Simulation summary

- AlGaO3 (space group R-3), -3% biaxial strain in the (0001) plane: LDA hole mass (harmonic mean over directions) 1.492 m_e
- Pb$_3$ZrSn$_2$O$_9$ (space group Cmmm, no. 65): GGA-PBEsol (remark: doubtful) hole mass (harmonic mean over directions) 1.741 m_e
- monoclinic WO$_3$ (space group P2$_1$/c, no. 14): GGA-PBE (remark: doubtful) hole mass (harmonic mean over directions) 1.651 m_e
- MgSiN2 (space group R3m), +3% biaxial strain in the (0001) plane, other dimensions held: AM05 (remark: doubtful) hole mass (harmonic mean over directions) 0.795 m_e
- Y$_2$ZnP$_2$Br$_2$ (space group R3m, no. 160): r²SCAN (remark: doubtful) hole mass (harmonic mean over directions) 2.253 m_e
- Sn2GeSiO8 (space group Cmm2): GGA-PBEsol hole mass (harmonic mean over directions) 1.474 m_e, shear modulus (Hill average) 116.6 GPa, Young's modulus (Hill average) 296.9 GPa, Poisson's ratio (Hill average) 0.273, longitudinal speed of sound in a polycrystal 7.734 km/s
- elpasolite Cs$_2$AgSbCl$_6$, +5.4% shear, axes [110] and [001]: GGA-PBE (remark: doubtful) hole mass (harmonic mean over directions) 0.438 m_e
- tetragonal zircon BiVO4 (space group I41/amd): GLLB-SC hole mass (harmonic mean over directions) 0.884 m_e
- SnSi$_5$Ge$_6$ (space group C2, no. 5), +1% isotropic strain within the (010) plane: GGA-PBEsol (remark: doubtful: the gap is so narrow that the bands may be inverted) hole mass (harmonic mean over directions) 0.109 m_e
- SrCaHf$_2$O$_6$ (space group Pmm2, no. 25): GGA-PBEsol (remark: doubtful) hole mass (harmonic mean over directions) 1.742 m_e
- NaSbF$_6$ (space group Fm$\bar{3}$m, no. 225): rev-vdW-DF2 (remark: doubtful) hole mass (harmonic mean over directions) 4.914 m_e
- AgBiO$_2$ (space group R$\bar{3}$m, no. 166): PBE+D3(BJ) hole mass (harmonic mean over directions) 1.535 m_e
- ordered In$_{0.5}$Al$_{1.5}$O$_3$ (space group Cm, no. 8): GGA-PBE (remark: doubtful) hole mass (harmonic mean over directions) 4.913 m_e
- K2Pb2PSb (space group P3m1): GGA-PBE hole mass (harmonic mean over directions) 0.238 m_e, shear modulus (Hill average) 10.92 GPa, Young's modulus (Hill average) 27.51 GPa, elastic constant C11 38.29 GPa, elastic constant C12 12.30 GPa
- Cu$_2$InGaO$_4$ (space group P$\bar{3}$m1, no. 164): r²SCAN (remark: doubtful) hole mass (harmonic mean over directions) 3.082 m_e
- ordered Ge$_{1.5}$Si$_{1.5}$N$_4$ (space group R$\bar{3}$m, no. 166), +0.5% isotropic strain within the (0001) plane: GGA-PBE hole mass (harmonic mean over directions) 0.840 m_e, energy relative to the unstrained cell 0.732 meV/atom, mean in-plane stress, positive in tension 3.209 GPa
- MgZnSe2 (space group Cm), +2.4% uniaxial strain along [001], other dimensions held: GLLB-SC hole mass (harmonic mean over directions) 0.466 m_e
- ZrPtS$_4$ (space group P2/m, no. 10): PBE+D3(BJ) hole mass (harmonic mean over directions) 0.530 m_e, shear modulus (Hill average) 25.65 GPa, Young's modulus (Hill average) 63.87 GPa, Poisson's ratio (Hill average) 0.245
- NaInTe2 (space group I4/mcm): GGA-PBEsol hole mass (harmonic mean over directions) 0.457 m_e
- Ga$_2$AlAs$_2$Sb (space group Cm, no. 8): LDA (remark: doubtful: the gap is so narrow that the bands may be inverted) hole mass (harmonic mean over directions) 0.089 m_e
- ordered Ge$_{0.75}$Si$_{0.25}$O$_2$ (space group Cmmm, no. 65), +1% isotropic strain within the (001) plane: GGA-PBE hole mass (harmonic mean over directions) 1.376 m_e, energy relative to the unstrained cell 1.835 meV/atom, mean in-plane stress, positive in tension 3.370 GPa
- M'-YTaO$_4$ (space group P2/c, no. 13), uniaxial strain ∥ [100]: +1.6%: GGA-PBE hole mass (harmonic mean over directions) 2.086 m_e, energy relative to the unstrained cell 2.147 meV/atom, uniaxial stress, positive in tension 3.584 GPa
- ordered Ge$_{0.5}$Si$_{0.5}$S$_2$ (space group I$\bar{4}$, no. 82), -1% isotropic strain within the (001) plane: GGA-PBEsol hole mass (harmonic mean over directions) 1.088 m_e, energy relative to the unstrained cell 0.327 meV/atom, mean in-plane stress, positive in tension -0.176 GPa
- Al$_2$O$_3$ (space group Pna2$_1$, no. 33), (001) in-plane biaxial strain of +2%, no out-of-plane cell relaxation: r²SCAN (remark: doubtful) hole mass (harmonic mean over directions) 1.619 m_e